r2SCAN+rVV10 predicts that the (010) surface plane of CoAsS (cobalt arsenide sulfide) (Pca2_1) (5.5 Å film) has a theoretical E_gap of 0.4 eV. As measured, bulk CoAsS (cobaltite, Pca21) has a band gap of 0.6 eV (298 K).

vdW-DF2 gives a (110)-oriented CrTi2Zn surface (P4/mmm) (6.5 Å film) a theoretical E_gap of 0.0 eV.